Calculations on tetragonal Pt15Zn4Sb (P4/mmm) with r²SCAN yield a calculated electronic band gap of 0.00 eV.

With r²SCAN, we obtain for orthorhombic Ti3Co (Pnma) a volume magnetization μ0M of 0.067 T and a Fermi-level spin polarization of 8 %.

Calculations on orthorhombic Fe2Co (Cmcm) with r²SCAN yield a 3d orbital population per Fe atom (occupied states) of 6.7, a normalized first moment of the occupied Fe 3d projected density of states about EF of -2.92 eV, a 3d orbital population per Co atom (occupied states) of 7.8 and a normalized first moment of the occupied Co 3d projected density of states about EF of -2.79 eV.

Calculations on MgFePd6 (P4/mmm) with HSE06 yield a calculated electronic band gap of 0.00 eV.

Calculations on orthorhombic Zr2Sb2S7 (Imm2) with r²SCAN+rVV10 yield a hydrostatic pressure coefficient of the energy gap of 35.8 meV/GPa, a calculated V(dE_g/dV) of -0.24 eV, a calculated direct-gap volume deformation potential aV of 0.36 eV and a K of 6.6 GPa.

Calculations on cubic Mo3CoPtN (P213) with r²SCAN yield a Co local moment of 1.72 μ_B and a Pt local moment of 0.07 μ_B.

With r²SCAN, we obtain for monoclinic Ba3RuO6 (P21/c) a zz component of the Ru electric-field-gradient tensor in its principal axis system of -11.1 ×10²¹ V/m², an asymmetry parameter of the electric field gradient at Ru of 0.05, a size of the Ru NMR quadrupolar coupling CQ of 124 MHz and a Ru NQR frequency ν_NQR (highest line) of 37.1 MHz.

With r²SCAN, we obtain for Mg3Co2Ga7 (C2/c) a zz component of the Co electric-field-gradient tensor in its principal axis system of -1.09 ×10²¹ V/m², an asymmetry parameter of the electric field gradient at Co of 0.47, a size of the Co NMR quadrupolar coupling CQ of 11.0 MHz and a Co NQR frequency ν_NQR (highest line) of 2.31 MHz.

With r²SCAN, we obtain for orthorhombic LiBa2Al(CN2)4 (P212121) an energy spacing of the two uppermost valence bands of 0.00 eV.

With r²SCAN, we obtain for AgInSn3 (C2/m) a reflectance at 450 nm of 80 %, a reflectance at 550 nm of 78 %, a reflectance at 633 nm of 78 % and a reflectance at 650 nm of 78 %.

Calculations on hexagonal KYbO2 (P63/mmc) with r²SCAN yield a magnitude of ms(Yb) with SOC of 0.84 μ_B and a total spin magnetization with SOC of 0.92 μB per formula unit.

With r²SCAN, we obtain for CsCl-type nickel monosilicide an average QTAIM charge of Ni of -0.34 e and an average QTAIM charge of Si of 0.34 e.

Calculations on monoclinic NiNb4C2S4 (P2/m) with r²SCAN yield an atomic volume of 14.7 Å3/atom.

Calculations on triclinic CaCo2(PO4)2 (P-1) with HSE06 yield a calculated Eg (direct) of 5.10 eV.

Calculations on triclinic C17H13F3O2S (P-1) with r²SCAN+rVV10 yield a mh* (13° from b) of 14 m0, a hole mass 19° off [101] of 25 m0 and a hole effective mass at 20 degrees from the direction perpendicular to the bc plane of 34 m0.

Calculations on monoclinic CuCo2F9 (C2) with r²SCAN+U yield a calculated Eg (direct) of 1.54 eV.

With r²SCAN shifted to the HSE06 gap, we obtain for BaInF6 (P2/c) a zero-frequency electronic refractive index of 1.61, an optical permittivity ε_opt of 2.60, a refractive index at 589 nm of 1.67, an optical anisotropy Δn in the long-wavelength limit of 0.294, an optical birefringence at 589 nm of 0.404 and a Vd of 9.9.

With r²SCAN+rVV10 shifted to the HSE06 gap, we obtain for monoclinic Tl2BiAsTe4 (P2/m) a zero-frequency electronic refractive index of 5.36, an optical permittivity ε_opt of 28.8, a refractive index at 589 nm of 6.29, an optical anisotropy Δn in the long-wavelength limit of 0.089, an optical birefringence at 589 nm of 0.752 and a lowest photon energy with direct absorption coefficient α_dir ≥ 1 μm⁻¹ of 0.81 eV.

Calculations on CaNi2SiAs (I4mm) with r²SCAN yield a shortest Ni–Si bond length of 2.28 Å, a shortest Ni–As bond length of 2.37 Å and a shortest Ca–As bond length of 3.07 Å.

Calculations on orthorhombic Sr2SnS4 (Ama2) with r²SCAN+rVV10 yield a 5s orbital population per Sn atom (occupied states) of 1.2, an occupied Sn 5s band centre relative to the VBM of -7.79 eV, a 5p orbital population per Sn atom (occupied states) of 2.1, a 3p orbital population per S atom (occupied states) of 5.0 and an occupied S 3p band centre relative to the VBM of -1.40 eV.

With r²SCAN+rVV10, we obtain for triclinic C10H13N3O3 (P-1) an average volume of carbon atoms by Bader partitioning of 9.1 Å^3, an average volume of hydrogen atoms by Bader partitioning of 5.6 Å^3, an average volume of oxygen atoms by Bader partitioning of 16.0 Å^3 and an average volume of nitrogen atoms by Bader partitioning of 11.2 Å^3.

Calculations on tetragonal FeInO (P4/mmm) with r²SCAN+rVV10 yield an iron 3d density of states at the Fermi energy per eV per iron atom of 0.40, an indium 5s density of states at the Fermi energy per eV per indium atom of 0.064, an indium 5p density of states at the Fermi energy per eV per indium atom of 0.55 and an oxygen 2p density of states at the Fermi energy per eV per oxygen atom of 0.10.

With r²SCAN+rVV10 shifted to the HSE06 gap, we obtain for CaSnS2 (P21/m) a zero-frequency electronic refractive index of 3.09, an optical permittivity ε_opt of 9.52, a refractive index at 589 nm of 3.63, an optical anisotropy Δn in the long-wavelength limit of 0.475, an optical birefringence at 589 nm of 0.929 and a lowest photon energy with direct absorption coefficient α_dir ≥ 1 μm⁻¹ of 0.92 eV.

With r²SCAN+rVV10, we obtain for tetragonal CsNa2Pb2Br7 (I4/mmm) a size of the Na NMR quadrupolar coupling CQ of 0.067 MHz, a Na NQR frequency ν_NQR (highest line) of 0.033 MHz, a zz component of the Pb electric-field-gradient tensor in its principal axis system of -2.70 ×10²¹ V/m² and an asymmetry parameter of the electric field gradient at Pb of 0.00.

Calculations on ErV2Ga4 (I4/mmm) with r²SCAN yield a zz component of the V electric-field-gradient tensor in its principal axis system of -4.63 ×10²¹ V/m², an asymmetry parameter of the electric field gradient at V of 0.00, a size of the V NMR quadrupolar coupling CQ of 5.83 MHz, a V NQR frequency ν_NQR (highest line) of 1.25 MHz, a zz component of the Ga electric-field-gradient tensor in its principal axis system of -6.10 ×10²¹ V/m² and an asymmetry parameter of the electric field gradient at Ga of 0.01.

Calculations on rhombohedral Na3(CO3)F (R-3c) with r²SCAN shifted to the HSE06 gap yield an ordinary index no at 589 nm (E ⊥ c) of 1.53 and an index of refraction along c at a wavelength of 589 nm of 1.41.

With HSE06, we obtain for trigonal AcCoOsO6 (P312) a calculated electronic band gap of 1.09 eV.

Calculations on triclinic C9H20ClO3PV (P-1) with r²SCAN+rVV10 yield a zz component of the Cl electric-field-gradient tensor in its principal axis system of 10.2 ×10²¹ V/m², an asymmetry parameter of the electric field gradient at Cl of 0.41, a size of the Cl NMR quadrupolar coupling CQ of 20.2 MHz and a Cl NQR frequency ν_NQR (highest line) of 10.4 MHz.

With r²SCAN, we obtain for cubic LaScIr4 (F-43m) a lanthanum 5d density of states at the Fermi energy per eV per lanthanum atom of 0.44, a lanthanum 4f density of states at the Fermi energy per eV per lanthanum atom of 0.031, a scandium 3d density of states at the Fermi energy per eV per scandium atom of 0.23 and an iridium 5d density of states at the Fermi energy per eV per iridium atom of 0.47.

Calculations on monoclinic MnSbSe2Cl (C2/m) with r²SCAN+rVV10 yield a ΔHf of -0.82 eV/atom.

Calculations on Ruddlesden–Popper SrTb2Fe2O7 with r²SCAN+U yield a conduction-band effective mass of 14.00 m0.

With r²SCAN, we obtain for orthorhombic KHSi2O5 (Pnma) a bulk modulus B0 of 38 GPa.